Simulation summary

WLi3O3F3 in R3 | PBEsol (remark: doubtful) | mean electron effective mass: 5.12 m_e
InCuMgTe3 in Cm | optPBE-vdW | mean electron effective mass: 0.08 m_e
Al8NP7 in P-4m2 | optB88-vdW | mean electron effective mass: 0.29 m_e
Al2Ga3N4P in Cm | PBEsol | mean electron effective mass: 0.19 m_e